Within r²SCAN+rVV10 with HSE06 band edges, Pb(111) on Ta2O5(100) (B-type pentoxide structure) is found to have an electron Schottky barrier of 0.44 eV.

Within r²SCAN+rVV10 with HSE06 band edges, an orthorhombic Ir₂Si(010) contact to hexagonal MoS₂(0001) (remark: this method failed a lab check: a barrier's change between two metals on one substrate) is found to have an electron Schottky barrier of 0.63 eV and a hole Schottky barrier of 0.82 eV.